CuGaSi$_2$As$_4$ in Pc, no. 7, (010) surface
functional: r²SCAN
ionisation energy: 5.02 eV

Rb$_4$La$_2$BiSbF$_{16}$ in P1, no. 1
functional: GGA-PBEsol
heat of formation: -3.12 eV per atom

KAuS in C2/m, no. 12
functional: r²SCAN+rVV10
ρ: 5.11 g cm⁻³
energy relative to competing phases: 30 meV per atom
E$_{coh}$ per atom: 3.42 eV per atom

ScPtAl in Pnma, no. 62
functional: r²SCAN
bulk resistivity at room temperature: 30.5 μΩ-cm